Hf2ZrN4 [Cmcm, No. 63] by HSE06 + spin-orbit coupling → undoped Seebeck coefficient (600 K) -183 μV/K, undoped Seebeck coefficient (900 K) -123 μV/K